r2SCAN meta-GGA predicts that CoAu8 in I4/mmm has a shortest Au–Au bond length of 2.82 Å and a NN Co–Au separation of 2.84 Å.
r2SCAN meta-GGA gives YNiP in P6_3/mmc a 4d-projected local density of states at the Fermi level per eV per yttrium atom of 0.68, a 3d-projected local density of states at the Fermi level per eV per nickel atom of 0.36 and a 3p-projected local density of states at the Fermi level per eV per phosphorus atom of 0.17.